DFT results

Task: estimate the r2SCAN+rVV10 result for Y8As3PTe4 (R-3m).
Answer: mean Bader charge (Y) 1.74 e, mean Bader charge (As) -2.01 e, mean Bader charge (P) -2.12 e and mean Bader charge (Te) -1.44 e

Task: estimate the DFT (r2SCAN) result for Ba₆MgAg₅ intermetallic (Cmmm, No. 65).
Answer: mean Bader charge (Ba) 1.09 e, mean Bader charge (Mg) -0.55 e and mean Bader charge (Ag) -1.20 e

Task: estimate the DFT (r2SCAN) result for Hf₃Fe₈Sn intermetallic (R3m, No. 160).
Answer: mean Bader charge (Hf) 1.36 e, mean Bader charge (Fe) -0.48 e and mean Bader charge (Sn) -0.22 e

Task: estimate the DFT (r2SCAN) result for the silver tantalum oxide Ag₂Ta₄O₁₁ (R3̄c, No. 167).
Answer: mean Bader charge (Ag) 0.74 e, mean Bader charge (Ta) 3.07 e and mean Bader charge (O) -1.25 e

Q: What does DFT (r2SCAN) give for CGeZr₂ MAX phase (P6₃/mmc, No. 194)?
A: The mean Bader charge (Zr) is 1.68 e, the mean Bader charge (Ge) is -1.17 e and the mean Bader charge (C) is -2.18 e.

Task: estimate the DFT (r2SCAN) result for Sr₂AgZn intermetallic (P2₁/m, No. 11).
Answer: mean Bader charge (Sr) 1.25 e, mean Bader charge (Ag) -1.42 e and mean Bader charge (Zn) -1.07 e

Task: estimate the DFT (r2SCAN) result for Ge₂La₂NNb₂ (I4/mmm, No. 139).
Answer: mean Bader charge (La) 1.28 e, mean Bader charge (Nb) 1.16 e, mean Bader charge (Ge) -1.57 e and mean Bader charge (N) -1.74 e

Task: estimate the r2SCAN+rVV10 result for TiBr4 (P21/c).
Answer: mean Bader charge (Ti) 1.86 e and mean Bader charge (Br) -0.46 e

Q: What does DFT (r2SCAN) give for Hf3NiIr2GaAl2 (Amm2)?
A: The mean Bader charge (Hf) is 1.68 e, the mean Bader charge (Ni) is -2.29 e, the mean Bader charge (Ir) is -2.70 e, the mean Bader charge (Ga) is -0.19 e and the mean Bader charge (Al) is 1.42 e.

Task: estimate the r2SCAN+U result for CuLa₂O₁₂Se₄ (P2₁/c, No. 14).
Answer: mean Bader charge (La) 2.31 e, mean Bader charge (Cu) 1.22 e, mean Bader charge (Se) 2.07 e and mean Bader charge (O) -1.18 e

Task: estimate the r2SCAN+rVV10 result for the rubidium gadolinium mercury selenide RbGdHgSe₃ (Cmcm, No. 63).
Answer: mean Bader charge (Rb) 0.82 e, mean Bader charge (Gd) 1.87 e, mean Bader charge (Hg) 0.22 e and mean Bader charge (Se) -0.97 e

Q: What does DFT (r2SCAN) give for CFe₂GeSc (Cmcm, No. 63)?
A: The mean Bader charge (Sc) is 1.73 e, the mean Bader charge (Fe) is 0.23 e, the mean Bader charge (Ge) is -0.66 e and the mean Bader charge (C) is -1.53 e.

Q: What does DFT (r2SCAN) give for MgPtSn₂ intermetallic (P2₁/m, No. 11)?
A: The mean Bader charge (Mg) is 1.56 e, the mean Bader charge (Pt) is -1.83 e and the mean Bader charge (Sn) is 0.14 e.

Task: estimate the DFT (r2SCAN) result for HfTaRu2 (P4/mmm).
Answer: mean Bader charge (Hf) 1.54 e, mean Bader charge (Ta) 1.21 e and mean Bader charge (Ru) -1.38 e

Q: What does DFT (r2SCAN) give for GeP₇ (P2₁/c, No. 14)?
A: The mean Bader charge (Ge) is 0.57 e and the mean Bader charge (P) is -0.08 e.

Q: What does r2SCAN+rVV10 give for the sodium uranium plutonium selenide Na₄UPu₃Se₈ (R3̄m, No. 166)?
A: The mean Bader charge (Na) is 0.86 e, the mean Bader charge (U) is 1.88 e, the mean Bader charge (Pu) is 1.70 e and the mean Bader charge (Se) is -1.30 e.

Q: What does DFT (r2SCAN) give for Ni5InAs (P4/mmm)?
A: The mean Bader charge (Ni) is -0.06 e, the mean Bader charge (In) is 0.53 e and the mean Bader charge (As) is -0.25 e.

Q: What does DFT (r2SCAN) give for the strontium bismuth vanadium oxide Sr₂Bi₃V₃O₁₄ (P1̄, No. 2)?
A: The mean Bader charge (Sr) is 1.68 e, the mean Bader charge (Bi) is 2.01 e, the mean Bader charge (V) is 2.24 e and the mean Bader charge (O) is -1.15 e.

Task: estimate the DFT (r2SCAN) result for the rubidium copper germanide Rb₃CuGe₄ (Pmmn, No. 59).
Answer: mean Bader charge (Rb) 0.76 e, mean Bader charge (Cu) -0.17 e and mean Bader charge (Ge) -0.53 e

Task: estimate the DFT (r2SCAN) result for Pd₄Cu₄Au intermetallic (I4/mmm, No. 139).
Answer: mean Bader charge (Pd) -0.15 e, mean Bader charge (Cu) 0.22 e and mean Bader charge (Au) -0.26 e

Q: What does DFT (r2SCAN) give for Co₃Ru intermetallic (I4/mmm, No. 139)?
A: The mean Bader charge (Co) is 0.12 e and the mean Bader charge (Ru) is -0.37 e.

Q: What does DFT (r2SCAN) give for BiMg₂O₆P (Pnma, No. 62)?
A: The mean Bader charge (Bi) is 1.91 e, the mean Bader charge (Mg) is 1.77 e, the mean Bader charge (P) is 3.89 e and the mean Bader charge (O) is -1.56 e.

Q: What does DFT (r2SCAN) give for NOTe₂Y₃ (Pnma, No. 62)?
A: The mean Bader charge (Y) is 2.00 e, the mean Bader charge (O) is -1.43 e, the mean Bader charge (N) is -1.85 e and the mean Bader charge (Te) is -1.36 e.

Task: estimate the DFT (r2SCAN) result for the bismuth scandium aluminum oxide Bi₂ScAlO₆ (P2₁/c, No. 14).
Answer: mean Bader charge (Bi) 1.94 e, mean Bader charge (Sc) 2.08 e, mean Bader charge (Al) 2.59 e and mean Bader charge (O) -1.42 e

Q: What does r2SCAN+rVV10 give for AcAgTeSe (R-3m)?
A: The mean Bader charge (Ag) is 0.18 e, the mean Bader charge (Ac) is 1.97 e, the mean Bader charge (Te) is -0.86 e and the mean Bader charge (Se) is -1.29 e.

Task: estimate the r2SCAN+rVV10 result for Sn4BiSbTe2 (P2/m).
Answer: mean Bader charge (Sn) 0.48 e, mean Bader charge (Bi) -0.32 e, mean Bader charge (Sb) -0.48 e and mean Bader charge (Te) -0.56 e

Q: What does DFT (r2SCAN) give for the zinc iridium fluoride ZnIrF₆ (P3̄1c, No. 163)?
A: The mean Bader charge (Zn) is 1.57 e, the mean Bader charge (Ir) is 2.20 e and the mean Bader charge (F) is -0.63 e.

Task: estimate the r2SCAN+rVV10 result for MgAu2F12 (P-4m2).
Answer: mean Bader charge (Mg) 1.83 e, mean Bader charge (Au) 2.17 e and mean Bader charge (F) -0.51 e

Task: estimate the DFT (r2SCAN) result for O₁₀Te₂V₂Zn (P1̄, No. 2).
Answer: mean Bader charge (Zn) 1.46 e, mean Bader charge (V) 2.33 e, mean Bader charge (Te) 2.47 e and mean Bader charge (O) -1.11 e

Task: estimate the DFT (r2SCAN) result for LaYMo2C3 (Cm).
Answer: mean Bader charge (La) 1.49 e, mean Bader charge (Y) 1.73 e, mean Bader charge (Mo) 0.92 e and mean Bader charge (C) -1.69 e

Q: What does DFT (r2SCAN) give for the sodium barium lanthanum hydride NaBaLaH₆ (P3, No. 143)?
A: The mean Bader charge (Na) is 0.85 e, the mean Bader charge (Ba) is 1.43 e, the mean Bader charge (La) is 1.86 e and the mean Bader charge (H) is -0.69 e.

Q: What does DFT (r2SCAN) give for VMoNiIr intermetallic (Pmmm, No. 47)?
A: The mean Bader charge (V) is 1.08 e, the mean Bader charge (Mo) is 0.51 e, the mean Bader charge (Ni) is -0.33 e and the mean Bader charge (Ir) is -1.26 e.